AM05 run on ordered PtNiGe0.5Si1.5 (space group Pm, monoclinic), +1.5% [010] uniaxial strain finished: density of states within about 0.2 eV of the Fermi energy = 0.238 states/eV per atom